First-principles data

crystal; space group; functional; remark; result
rhombohedral InAlO3 (indium aluminum oxide); No. 161; MACE-MPA-0 (machine-learned potential); -; "arithmetic mean of the Voigt and Reuss shear moduli 91.25 GPa; Young's modulus (Voigt–Reuss–Hill average) 231.6 GPa; single-crystal elastic constant C11 344.3 GPa; single-crystal elastic constant C12 148.3 GPa; single-crystal elastic constant C13 84.70 GPa; single-crystal elastic constant C33 231.4 GPa"
cubic antiperovskite Ca3GeO; No. 221; MACE-MPA-0 (machine-learned potential); -; "arithmetic mean of the Voigt and Reuss shear moduli 46.26 GPa; Young's modulus (Voigt–Reuss–Hill average) 110.8 GPa; single-crystal elastic constant C11 114.8 GPa; single-crystal elastic constant C12 34.36 GPa; single-crystal elastic constant C44 50.79 GPa; ν_H 0.198"
spinel ZnIn2O4; Fd-3m; GGA-PBEsol; -; "arithmetic mean of the Voigt and Reuss shear moduli 56.80 GPa; Young's modulus (Voigt–Reuss–Hill average) 151.2 GPa; single-crystal elastic constant C11 207.5 GPa; single-crystal elastic constant C12 120.3 GPa; single-crystal elastic constant C44 67.76 GPa; ν_H 0.331"
cubic InN; -; PET-OMat-S (machine-learned potential); -; "arithmetic mean of the Voigt and Reuss shear moduli 55.38 GPa; Young's modulus (Voigt–Reuss–Hill average) 144.0 GPa; single-crystal elastic constant C11 162.9 GPa; single-crystal elastic constant C12 98.35 GPa; single-crystal elastic constant C44 79.49 GPa; ν_H 0.300"
monoclinic Pb3Cd2Te5 (lead cadmium telluride); No. 12; PET-OMAD-S (machine-learned potential); -; "arithmetic mean of the Voigt and Reuss shear moduli 18.58 GPa; Young's modulus (Voigt–Reuss–Hill average) 48.93 GPa; ν_H 0.317; longitudinal sound speed in the polycrystalline material 2.933 km s⁻¹; polycrystalline transverse sound velocity 1.520 km s⁻¹; Debye temperature derived from elastic moduli 161.8 K"
luzonite Ga3AlAs4; -; GGA-PBEsol; -; "arithmetic mean of the Voigt and Reuss shear moduli 41.98 GPa; Young's modulus (Voigt–Reuss–Hill average) 105.0 GPa; ΔE_mix vs. F-43m GaAs and F-43m AlAs 3.279 meV per atom; ν_H 0.251; empirical-model Hv 6.339 GPa; longitudinal sound speed in the polycrystalline material 5.080 km s⁻¹"
rhombohedral PdNiCoRuSi8; No. 160; PET-OMat-S (machine-learned potential); -; "arithmetic mean of the Voigt and Reuss shear moduli 34.95 GPa; Young's modulus (Voigt–Reuss–Hill average) 97.14 GPa; highest zone-center phonon frequency of the computed cell 363.8 cm⁻¹"
cubic perovskite BiKO3; -; MACE-MPA-0 (machine-learned potential); -; "arithmetic mean of the Voigt and Reuss shear moduli 51.00 GPa; Young's modulus (Voigt–Reuss–Hill average) 125.5 GPa; single-crystal elastic constant C11 182.7 GPa; single-crystal elastic constant C12 24.82 GPa; single-crystal elastic constant C44 37.79 GPa; ν_H 0.230"
orthorhombic Ti-Ag compound TiAg3; No. 44; PET-MAD-S 1.6 (machine-learned potential); -; "arithmetic mean of the Voigt and Reuss shear moduli 31.36 GPa; Young's modulus (Voigt–Reuss–Hill average) 85.25 GPa; highest zone-center phonon frequency of the computed cell 202.1 cm⁻¹; ν_H 0.359; longitudinal sound speed in the polycrystalline material 3.969 km s⁻¹; polycrystalline transverse sound velocity 1.860 km s⁻¹"
tetragonal Si2GeC; No. 115; SevenNet-l3i5 (machine-learned potential); -; "arithmetic mean of the Voigt and Reuss shear moduli 45.51 GPa; Young's modulus (Voigt–Reuss–Hill average) 119.7 GPa; ν_H 0.315; longitudinal sound speed in the polycrystalline material 6.688 km s⁻¹; polycrystalline transverse sound velocity 3.473 km s⁻¹; Debye temperature derived from elastic moduli 464.2 K"
monoclinic AlCuSSe; No. 9; PET-OMAD-S+D3(BJ) (machine-learned potential); -; "arithmetic mean of the Voigt and Reuss shear moduli 28.35 GPa; Young's modulus (Voigt–Reuss–Hill average) 76.55 GPa"
monoclinic Bi4S3Se3; No. 12; MACE-MPA-0+D3(BJ) (machine-learned potential); -; "arithmetic mean of the Voigt and Reuss shear moduli 16.63 GPa; Young's modulus (Voigt–Reuss–Hill average) 43.13 GPa; ν_H 0.297"
monoclinic Ta3Hf2CN4; No. 8; PET-OMat-S (machine-learned potential); -; "arithmetic mean of the Voigt and Reuss shear moduli 120.6 GPa; Young's modulus (Voigt–Reuss–Hill average) 315.3 GPa; highest zone-center phonon frequency of the computed cell 677.1 cm⁻¹; ν_H 0.308; longitudinal sound speed in the polycrystalline material 5.525 km s⁻¹; polycrystalline transverse sound velocity 2.912 km s⁻¹"
GaAl2As2Sb; P3m1; GGA-PBEsol; doubtful; "arithmetic mean of the Voigt and Reuss shear moduli 31.24 GPa; Young's modulus (Voigt–Reuss–Hill average) 80.36 GPa; single-crystal elastic constant C11 105.3 GPa; single-crystal elastic constant C12 47.09 GPa; single-crystal elastic constant C13 33.20 GPa; single-crystal elastic constant C33 126.1 GPa"
In5GaPSb2As3; Cm; SevenNet-l3i5 (machine-learned potential); -; "arithmetic mean of the Voigt and Reuss shear moduli 20.32 GPa; Young's modulus (Voigt–Reuss–Hill average) 53.11 GPa; highest zone-center phonon frequency of the computed cell 315.4 cm⁻¹; ΔE_mix vs. Cm In5GaPSb5 and Cm In5GaPAs5 -2.209 meV per atom"
trigonal In2GaAl9N12 (indium gallium aluminum nitride); No. 157; PET-MAD-S 1.6 (machine-learned potential); -; "arithmetic mean of the Voigt and Reuss shear moduli 106.3 GPa; Young's modulus (Voigt–Reuss–Hill average) 267.9 GPa; highest zone-center phonon frequency of the computed cell 815.6 cm⁻¹; ΔE_mix vs. P3m1 GaAl3N4 and P3m1 InAl3N4 -3.542 meV per atom"
CuAu-ordered GaInP2; -; PBE+D4; -; "arithmetic mean of the Voigt and Reuss shear moduli 40.04 GPa; Young's modulus (Voigt–Reuss–Hill average) 101.8 GPa; ΔE_mix vs. F-43m InP and F-43m GaP 28.12 meV per atom; ν_H 0.272; longitudinal sound speed in the polycrystalline material 5.321 km s⁻¹; polycrystalline transverse sound velocity 2.979 km s⁻¹"
monoclinic Na8TiSn3O12 (sodium titanium tin oxide); No. 5; MACE-MPA-0 (machine-learned potential); -; "arithmetic mean of the Voigt and Reuss shear moduli 52.23 GPa; Young's modulus (Voigt–Reuss–Hill average) 129.0 GPa; highest zone-center phonon frequency of the computed cell 562.5 cm⁻¹; ΔE_mix vs. C2/c Na2TiO3 and C2/c Na2SnO3 11.46 meV per atom; ν_H 0.234; longitudinal sound speed in the polycrystalline material 5.869 km s⁻¹"
rhombohedral CoFeCrScO6; No. 146; GGA-PBEsol; -; "arithmetic mean of the Voigt and Reuss shear moduli 85.09 GPa; Young's modulus (Voigt–Reuss–Hill average) 225.9 GPa; single-crystal elastic constant C11 353.9 GPa; single-crystal elastic constant C12 192.0 GPa; single-crystal elastic constant C13 162.3 GPa; single-crystal elastic constant C33 261.2 GPa"
SrLaSi4; P2/c; MACE-MPA-0 (machine-learned potential); -; "arithmetic mean of the Voigt and Reuss shear moduli 33.87 GPa; Young's modulus (Voigt–Reuss–Hill average) 87.11 GPa; highest zone-center phonon frequency of the computed cell 366.5 cm⁻¹; ΔE_mix vs. I41/amd SrSi2 and I41/amd LaSi2 20.84 meV per atom"
orthorhombic Sn2SiGeO8; No. 71; SevenNet-0 (machine-learned potential); -; "arithmetic mean of the Voigt and Reuss shear moduli 107.0 GPa; Young's modulus (Voigt–Reuss–Hill average) 275.2 GPa; highest zone-center phonon frequency of the computed cell 786.8 cm⁻¹; ΔE_mix vs. Cmmm SnSiO4 and Cmmm SnGeO4 4.600 meV per atom; ν_H 0.286; longitudinal sound speed in the polycrystalline material 7.695 km s⁻¹"
monoclinic MgZn2CdO4 (magnesium zinc cadmium oxide); No. 6; SevenNet-l3i5 (machine-learned potential); -; "arithmetic mean of the Voigt and Reuss shear moduli 31.99 GPa; Young's modulus (Voigt–Reuss–Hill average) 87.75 GPa; highest zone-center phonon frequency of the computed cell 547.4 cm⁻¹; ΔE_mix vs. Amm2 MgZn3O4 and Amm2 MgCd3O4 25.42 meV per atom; ν_H 0.371; longitudinal sound speed in the polycrystalline material 5.533 km s⁻¹"
orthorhombic Ba3SrZr2O8 (barium strontium zirconium oxide); No. 38; rigid-ion Morse (force field); -; "arithmetic mean of the Voigt and Reuss shear moduli 55.20 GPa; Young's modulus (Voigt–Reuss–Hill average) 142.3 GPa; highest zone-center phonon frequency of the computed cell 934.8 cm⁻¹; ΔE_mix vs. I4/mmm Sr2ZrO4 and I4/mmm Ba2ZrO4 5.397 meV per atom; ν_H 0.289; longitudinal sound speed in the polycrystalline material 5.693 km s⁻¹"
orthorhombic Ni-In-Bi compound Ni2InBi; No. 31; SevenNet-l3i5 (machine-learned potential); -; "arithmetic mean of the Voigt and Reuss shear moduli 24.61 GPa; Young's modulus (Voigt–Reuss–Hill average) 68.15 GPa; ν_H 0.385; longitudinal sound speed in the polycrystalline material 3.563 km s⁻¹; polycrystalline transverse sound velocity 1.544 km s⁻¹; Debye temperature derived from elastic moduli 199.1 K"
monoclinic ZnHg3Se2Te2; No. 6; Stillinger-Weber (force field); -; "arithmetic mean of the Voigt and Reuss shear moduli 17.05 GPa; Young's modulus (Voigt–Reuss–Hill average) 45.83 GPa; ν_H 0.344; longitudinal sound speed in the polycrystalline material 3.058 km s⁻¹; polycrystalline transverse sound velocity 1.492 km s⁻¹; Debye temperature derived from elastic moduli 161.9 K"
monoclinic Ti2SiGe; No. 12; PET-MAD-S 1.6 (machine-learned potential); -; "arithmetic mean of the Voigt and Reuss shear moduli 41.41 GPa; Young's modulus (Voigt–Reuss–Hill average) 111.5 GPa"
orthorhombic Ca-Pd-Cd compound Ca2PdCd; No. 38; PET-OMat-S (machine-learned potential); -; "arithmetic mean of the Voigt and Reuss shear moduli 15.75 GPa; Young's modulus (Voigt–Reuss–Hill average) 41.19 GPa; ν_H 0.308; longitudinal sound speed in the polycrystalline material 3.514 km s⁻¹; polycrystalline transverse sound velocity 1.852 km s⁻¹; Debye temperature derived from elastic moduli 205.4 K"
orthorhombic Sr3CaZn2N4 (strontium calcium zinc nitride); No. 38; GGA-PBEsol; -; "arithmetic mean of the Voigt and Reuss shear moduli 38.72 GPa; Young's modulus (Voigt–Reuss–Hill average) 99.07 GPa; highest zone-center phonon frequency of the computed cell 679.3 cm⁻¹; ΔE_mix vs. I4/mmm Ca2ZnN2 and I4/mmm Sr2ZnN2 19.21 meV per atom; ν_H 0.279; longitudinal sound speed in the polycrystalline material 5.284 km s⁻¹"
monoclinic HfCl4 (hafnium chloride); No. 13; r2SCAN+rVV10; -; "arithmetic mean of the Voigt and Reuss shear moduli 8.27 GPa; Young's modulus (Voigt–Reuss–Hill average) 20.64 GPa"
CsTlPb2Br6; Pmn21; PET-OMAD-S (machine-learned potential); -; "arithmetic mean of the Voigt and Reuss shear moduli 6.97 GPa; Young's modulus (Voigt–Reuss–Hill average) 18.30 GPa; highest zone-center phonon frequency of the computed cell 142.5 cm⁻¹; ν_H 0.313; longitudinal sound speed in the polycrystalline material 2.079 km s⁻¹; polycrystalline transverse sound velocity 1.085 km s⁻¹"
orthorhombic HfZrTiN3 (hafnium zirconium titanium nitride); No. 44; SevenNet-l3i5 (machine-learned potential); -; "arithmetic mean of the Voigt and Reuss shear moduli 126.8 GPa; Young's modulus (Voigt–Reuss–Hill average) 325.6 GPa; ν_H 0.283; longitudinal sound speed in the polycrystalline material 6.892 km s⁻¹; polycrystalline transverse sound velocity 3.788 km s⁻¹; Debye temperature derived from elastic moduli 560.9 K"
MgHf2O5; Cmcm; GGA-PBEsol; -; "arithmetic mean of the Voigt and Reuss shear moduli 66.55 GPa; Young's modulus (Voigt–Reuss–Hill average) 175.4 GPa; ν_H 0.318; longitudinal sound speed in the polycrystalline material 5.835 km s⁻¹; polycrystalline transverse sound velocity 3.013 km s⁻¹"